DFT results

At the r2SCAN meta-GGA level, hexagonal Ba₂CrTaO₆ [P6₃/mmc, No. 194] shows a shear modulus of elasticity of 94 GPa and an elastic modulus of 235 GPa. According to r²SCAN+rVV10, monoclinic Tb₅S₇ [C2/m, No. 12] has a shear modulus of elasticity of 43 GPa and an elastic modulus of 110 GPa. At the r2SCAN meta-GGA level, rhombohedral Ta₅Ga₂C₃ [R3̄m, No. 166] shows a shear modulus of elasticity of 142.3 GPa and an elastic modulus of 354 GPa. According to r²SCAN+rVV10, orthorhombic La₂PdSe₃ [Pnma, No. 62] has a shear modulus of elasticity of 23 GPa and an elastic modulus of 63 GPa. According to r2SCAN meta-GGA, hexagonal SrAg₅ [P6/mmm, No. 191] has a shear modulus of elasticity of 26 GPa and an elastic modulus of 69 GPa. At the r²SCAN+rVV10 level, hexagonal Hf₉Mo₄B [P6₃/mmc, No. 194] shows a shear modulus of elasticity of 69 GPa and an elastic modulus of 181 GPa. At the r²SCAN+U level, orthorhombic Ra₄MnTiO₈ [Cmmm, No. 65] shows a shear modulus of elasticity of 47 GPa and an elastic modulus of 120 GPa. According to r2SCAN meta-GGA, Ba2ZnWO6 [Fm-3m] has a shear modulus of elasticity of 62 GPa and an elastic modulus of 163 GPa. According to r2SCAN meta-GGA, tetragonal CaAg₂SnS₄ [P4̄2m, No. 111] has a shear modulus of elasticity of 11 GPa and an elastic modulus of 30 GPa. At the r²SCAN+U level, perovskite CaCrO₃ shows a shear modulus of elasticity of 108 GPa and an elastic modulus of 274 GPa. At the r2SCAN meta-GGA level, orthorhombic Ba₂Sn [Pnma, No. 62] shows a shear modulus of elasticity of 11 GPa and an elastic modulus of 29 GPa. At the r2SCAN meta-GGA level, tetragonal LaOF shows a shear modulus of elasticity of 52 GPa and an elastic modulus of 135 GPa. At the r2SCAN meta-GGA level, Lu4Hf3O12 [P-1] shows a shear modulus of elasticity of 87 GPa and an elastic modulus of 224 GPa. At the r²SCAN+U level, tetragonal Zn₂Fe₇O₁₂ [I4₁/amd, No. 141] shows a shear modulus of elasticity of 71 GPa and an elastic modulus of 189 GPa. According to r²SCAN+rVV10, orthorhombic Y₅Cu₂Te₂ [Cmce, No. 64] has a shear modulus of elasticity of 25 GPa and an elastic modulus of 67 GPa. According to r2SCAN meta-GGA, hexagonal Sr₂Pb₃O₈ [P6₃mc, No. 186] has a shear modulus of elasticity of 22 GPa and an elastic modulus of 61 GPa. At the r2SCAN meta-GGA level, monoclinic Ca₂TiSnO₆ [P2₁/c, No. 14] shows a shear modulus of elasticity of 101 GPa and an elastic modulus of 254 GPa. According to r2SCAN meta-GGA, K4Nb15O24 [C2/m] has a shear modulus of elasticity of 88 GPa and an elastic modulus of 225 GPa. According to r²SCAN+rVV10, Mg2TeS [I-42d] has a shear modulus of elasticity of 16 GPa and an elastic modulus of 44 GPa. According to r²SCAN+D4, tetragonal ordered Ta₂Se₀.₅S₀.₅ [P4mm, No. 99] has a shear modulus of elasticity of 55 GPa and an elastic modulus of 135 GPa. At the r2SCAN meta-GGA level, Ba3Al2Ge3 [P-62m] shows a shear modulus of elasticity of 22 GPa and an elastic modulus of 55 GPa. At the r2SCAN meta-GGA level, hexagonal Zr₃Co₂In₃ [P6̄2m, No. 189] shows a shear modulus of elasticity of 64 GPa and an elastic modulus of 162 GPa. According to r²SCAN+U, monoclinic LiNi₃O₄ [C2/m, No. 12] has a shear modulus of elasticity of 96 GPa and an elastic modulus of 244 GPa. At the r2SCAN meta-GGA level, CeOs2Si2 [I4/mmm] shows a shear modulus of elasticity of 91 GPa and an elastic modulus of 229 GPa.